Computed values

1. tetragonal AlInB2Sb4 (space group I-42m, tetragonal): PBEsol cell volume per atom 24.3 Å3/atom
2. rhombohedral Hg2Sn2Se3Te (space group R3m, rhombohedral): r2SCAN (remark: doubtful: it includes the strain energy of another functional's geometry) E_f -0.20 eV/atom